[r2SCAN+rVV10] Sn2PbRb2Se4 (C2/m, monoclinic): formation energy = -0.85 eV per atom